Simulation summary

| Compound | Symmetry | System | Theory | Result | experiment |
|---|---|---|---|---|---|
| yttrium copper phosphide (YCu₃P₂) | P3̄m1, trigonal | (112̄0) slab, 5.9 Å film | PBEsol | surface energy 1.29 J/m² | - |
| gallium aluminum nitride (GaAl₄N₅) | I4/m, tetragonal | - | r2SCAN | theoretical widest gap near the Fermi level 4.096 eV; theoretical gap between filled and empty levels 4.096 eV | - |
| intermetallic Fe₆Co₃Pt₄Ni₃ | Cmmm, orthorhombic | - | r2SCAN | lattice constant a 7.309 Å; lattice constant b 7.368 Å; lattice constant c 7.452 Å | - |
| cadmium oxide (CdO) | P6₃/mmc, hexagonal | (101̄0) slab, 10.0 Å film | r2SCAN | theoretical band gap 0.60 eV | bulk CdO (phase not stated): band gap = 0.84 eV (indirect) |
| intermetallic BaPtZnIn | R3m, rhombohedral | (112̄0) slab, 9.0 Å film | vdW-DF-cx | work function 3.28 eV | - |
| barium iron tin oxide (Ba₃Fe₂SnO₉) | P3̄m1, trigonal | - | MACE-MPA-0 (machine-learned potential) | elastic constant C44 58.83 GPa; highest zone-centre vibration of the computed cell 580.8 cm⁻¹; Poisson's ratio (Hill average) 0.272; longitudinal speed of sound in a polycrystal 5.647 km/s; transverse speed of sound in a polycrystal 3.162 km/s; elastic Debye temperature 438.1 K | - |
| intermetallic Ag₄Cu | P4/nmm, tetragonal | (001) slab, 19.1 Å film | r2SCAN | work function 4.24 eV | - |
| Be2SeTe | I-42d | (110) surface, 5.7 Å film | HSE06 | theoretical band gap 2.20 eV | - |